Computed values

derived from r²SCAN and from the RPA on formation and cohesion (on r²SCAN's orbitals) gives orthorhombic SrMg$_2$Pd (space group Cmcm) a disagreement between the RPA's formation energy and the functional's of 0.004 eV per atom.

r2SCAN predicts that Mn5FeIr6 (space group Cmmm) has a largest atomic moment of 3.45 μB, a magnetisation of 0.00 T, a size of the spin polarisation at Fermi level of 0.00 % and a lead of parallel spins over the best other order of -147 meV per magnetic atom.

r2SCAN gives the (10-11) surface of Ba3Bi2O8 (space group R-3m) a surface energy of 0.56 J/m2.

r²SCAN+rVV10 predicts that monoclinic Tl$_2$Cr$_3$Te$_6$ (space group C2/m) (remark: the magnetic order is undecided) has a net magnetic moment of 0.77 μB/atom.

r²SCAN+rVV10 gives orthorhombic AgCd$_2$AlS$_4$ (space group Pmn2$_1$) a formation energy of -0.84 eV/atom.

r2SCAN gives chalcopyrite MgGeAs$_2$(103) surface a surface energy of 0.75 J/m2.

r2SCAN predicts that tetragonal PbMgGa$_2$N$_4$(100) surface (space group I$\bar{4}$2m) has a surface energy of 1.60 J/m2.

diffusion Monte Carlo on cohesion (with LDA's fixed nodes, against r²SCAN) predicts that monoclinic Sc$_2$OTe$_2$ (space group C2/m) has a correction by diffusion Monte Carlo to the cohesive energy of -0.10 eV per atom.